Computed values

| crystal | space group | method | result |
|---|---|---|---|
| HfRh4In3 | I4/mmm | r²SCAN | optical reflectivity R at 450 nm 47 %; optical reflectivity R at 550 nm 50 %; optical reflectivity R at 633 nm 52 %; optical reflectivity R at 650 nm 52 % |
| Sc3Co4Si4 | Immm | r²SCAN | atomic volume 14.2 Å^3/atom |
| Ag7Zn5 | C2/m | r²SCAN | σ_abs/V for a small spherical nanoparticle in water at λ = 400–700 nm 17 μm²/μm³; σ_abs/V for a small spherical nanoparticle in water at λ = 700–1350 nm 1.4 μm²/μm³ |
| Pt12CuSn3 | P4/mmm | r²SCAN | minimum Pt–Cu interatomic distance 2.73 Å; dNN(Pt–Pt) 2.73 Å; minimum Pt–Sn interatomic distance 2.80 Å |